* hydroxylated α-cristobalite SiO2(101) (single silanols, 4.9 OH/nm²), reaction B-O-H* + ZnEt2 → B-O-ZnEt* + C2H6 (next cycle's ligand exchange; following O-H* + BCl3 → O-BCl2* + HCl and then O-BCl2* + H2O → O-BCl(OH)* + HCl and then O-BCl(OH)* + H2O → O-B(OH)2* + HCl; the grafted B is bonded to one O of the surface), 1.63 nm² cell: HSE06-D3(BJ)//r2SCAN+rVV10 lowest unoccupied level of the slab (after the step, with any gaseous product gone, relative to vacuum) -1.36 eV